Computed values

Compound, Space group, Case, Functional, Re–As nearest-neighbour bond length for charge 0 [Å], "Δr(Re) from the lattice site, q = 0 [Å]"
cubic boron arsenide, "F-43m, no. 216", rhenium dopant on a boron site (ReB), HSE06, 2.28, 0.04